Simulation summary

bare W(110), reaction Hf(NEtMe)4 → C12H31HfN4* + H* (by C-H scission; Hf(NEtMe)4 = tetrakis(ethylmethylamido)hafnium) at a full inhibitor layer of bis(dimethylamino)dimethylsilane (bound by SiMe2(NMe2)2 → SiC4H12N* + C2H6N*; 1.3 per nm²), 1.48 nm² cell | r2SCAN+rVV10 (remark: an unconfirmed saddle) | dTS(C–H), reacting atoms 1.76 angstrom | dTS(H–W), reacting atoms 2.10 angstrom | dTS(C–W), reacting atoms 3.08 angstrom
clean Ru(0001), reaction CoCp(CO)2 → C7H4CoO2* + H* (by C-H scission; CoCp(CO)2 = dicarbonyl(cyclopentadienyl)cobalt) at a full inhibitor layer of bis(dimethylamino)dimethylsilane (bound by SiMe2(NMe2)2 → SiC6H17N2* + ½ H2; 1.9 per nm²), 1.57 nm² cell | r2SCAN+rVV10 (remark: an unconfirmed saddle; the inhibitors move aside, over an unknown barrier) | dTS(C–H), reacting atoms 1.56 angstrom | dTS(H–Ru), reacting atoms 1.63 angstrom | dTS(C–Ru), reacting atoms 2.08 angstrom